PBE gives In2GaSb2P (space group Cm, #8) (remark: doubtful) a Debye temperature from elastic wave velocities of 234.9 K.

PBEsol gives manganese monosulfide (space group Cmc21, #36) a Debye temperature from elastic wave velocities of 240.4 K. Experimentally, MnS (NaCl type, Fm-3m) has a Debye temperature of 419 K (from elastic constants).

LDA predicts that Zn5S2SeTe2 (space group I-4m2, #119) has a Debye temperature from elastic wave velocities of 263.6 K.

PBE gives GaP (space group R-3m) a Debye temperature from elastic wave velocities of 411.1 K. Experiment gives GaP (zincblende, F-43m) a Debye temperature of 460 K (300 K).